First-principles data

At the r2SCAN level, interstitial N at the coincidence interface of tetragonal MoSi2(110) with β-Si3N4(0001) (areal solute density 1/0.53 nm⁻², commensurate 3:1 surface cells, θ = 29.9°, ε(Si3N4) = 3.1%, 2.8%) (remark: not checked against measurements; an idealized interface, with no sites tried inside the Si3N4; the fracture surfaces are metastable; includes a transfer of charge that parted faces wouldn't have) shows a free-surface segregation energy from an interstitial site in bulk MoSi2 (negative if bound), solute on the Si3N4 fracture surface of -2.46 eV.